First-principles data

DFT-r2SCAN run on an extra W atom in amorphous TiB2, relaxed from the largest voids, mean over sites (remark: a learned potential made the glass) finished: Bader effective charge of W at its stable site, positive for electron loss = 0.63 e, Bader volume of W at rest = 14.8 Å3, local magnetic moment of W in the relaxed position = 0 μ_B, nearest-neighbour distance from W at its equilibrium position = 2.19 Å
r2SCAN on r2SCAN+rVV10 geometries run on W(110) with one threefold-site O atom per two top-layer W atoms (2×1 periodicity), surface W atom (bonded to 2 O and 10 W, and to N of the adsorbate; 1.1 Å below the adsorbate-free surface's top heavy atom) beside the adsorbed product of the step NH3 → NH2* + H* (NH3 dissociates at a bond to H), surface coverage 0.88 nm⁻² (remark: the product may have lower forms) finished: W Bader charge (ground state) = 0.91 e, q_Bader(W) with the core hole (hole charge included) = 0.34 e
r2SCAN on r2SCAN+rVV10 geometries run on α-cristobalite SiO2(101) surface with 4.9 single silanol groups per nm², W atom (bonded to 2 O and 2 Cl, and to O of the surface) of intact adsorbed WO2Cl2, surface coverage 0.61 nm⁻² finished: W Bader charge (ground state) = 2.66 e, q_Bader(W) with the core hole (hole charge included) = 2.48 e, gain in QTAIM electron population of the adsorbate due to the core hole (exaggerates the charge transfer) = 0.12
r2SCAN on r2SCAN+rVV10 geometries run on clean Ge(100)-p(2×2) surface with asymmetric dimers, W atom (in C5O5W; bonded to 5 C, and to Ge of the surface) of reacted W(CO)6 (split into C5O5W (on Ge) and CO (on Ge)), surface coverage 0.78 nm⁻² (remark: other products may be lower) finished: W Bader charge (ground state) = 1.42 e, q_Bader(W) with the core hole (hole charge included) = 1.10 e, gain in QTAIM electron population of the adsorbate due to the core hole (exaggerates the charge transfer) = 0.40
DFT-r2SCAN run on excess W atom in non-crystalline Ni50Zr50, inserted into the largest voids, then relaxed, average over sites (remark: a learned potential made the glass) finished: Bader partial charge of tungsten at the transition state of the lowest-activation-energy hop = -0.77 e, QTAIM atomic volume of W at the saddle point of the hop with the smallest migration barrier = 22.1 Å3, local magnetic moment of W at the transition state of the lowest-barrier jump = 0 μ_B, distance from W to its nearest atom at the easiest hop's saddle = 2.41 Å